Al1 Mg3 (Fm3̄m, cubic) by TM -> average DOS within approximately ±0.2 eV of the Fermi level 0.386 states/eV per atom, mean magnitude of the group velocity on the Fermi surface 11.14 10⁵ m/s
Cr1 Mo2 W1 (F4̄3m, cubic), (001) in-plane biaxial strain of -1.5% by r2SCAN -> strain energy 12.13 meV per atom, mean in-plane stress (negative in compression) -9.259 GPa
WAg2Ni (Pmmm) by LDA -> formation energy 0.54 eV atom⁻¹
C1 Ge5 Si2 (P3m1, trigonal), uniaxially strained by +1.5% along [112̄0] by r2SCAN -> average Poisson strain -0.306 %
Ag1 Cd1 Cu1 S3 Se1 Sn1 (P1, triclinic), (010) in-plane biaxial strain of -1.5% by r2SCAN -> a-axis lattice constant 5.554 Å, b 5.751 Å, c-axis lattice parameter 7.005 Å, ρ 5.144 g/cc, average nearest-neighbor distance 2.393 Å, minimum first-shell coordination distance d_min of Sn 2.436 Å
potassium metagallate (P3̄m1, trigonal) by PBEsol -> bulk modulus B_0 116 GPa
cubic perovskite CaSnO3 (Pm-3m) by PET-MAD-S 1.6 (machine-learned potential) -> lowest zone-centre optic mode frequency (negative when imaginary) -129.5 cm^-1
Ca2 Se5 Si1 (Cm, monoclinic) by SevenNet-l3i5 (machine-learned potential) (remark: without LO-TO splitting) -> top zone-centre optical mode 459 cm^-1
La1 Pd1 Si1 (P6₃/mmc, hexagonal) by LAK -> mean atomic volume 23.4 Å^3/atom
S7 Se3 Sn3 Zr2 (P3m1, trigonal) by MACE-MPA-0+D3(BJ) (machine-learned potential) -> bulk modulus B_0 38 GPa
ZrAl2Ga (I4/mmm) by r2SCAN -> ρ 5.116 g/cc, average nearest-neighbor distance 2.765 Å, a-axis lattice constant 3.910 Å, c-axis lattice parameter 9.124 Å, average distance from the Ga site to its 12 nearest neighbors 2.924 Å
Bi2 Ca1 Mg2 (P3̄m1, trigonal), pressurized to 2 GPa by PBEsol -> theoretical bandgap 0.59 eV
MgCdVO4 (Cm) by revPBE0 -> theoretical bandgap 3.97 eV
As1 Bi1 Cs2 Sr2 (P4mm, tetragonal) by PBEsol -> G_H 7.46 GPa, Hill-averaged Young's modulus 19.42 GPa, elastic stiffness coefficient c11 31.76 GPa, elastic stiffness coefficient c12 5.15 GPa, elastic stiffness coefficient c13 11.48 GPa
Al2 C2 Sr1 (P3̄m1, trigonal) by optB88-vdW (remark: doubtful: it includes the strain energy of another functional's geometry) -> formation energy -0.32 eV atom⁻¹
InAlPSb (P2221) by LDA -> harmonic mean of the directional hole effective masses 0.120 m₀